Simulation summary

With PBEsol, we obtain for CaHfO3 (R-3c, rhombohedral) a total energy with respect to the Imma structure of 7.08 meV atom⁻¹.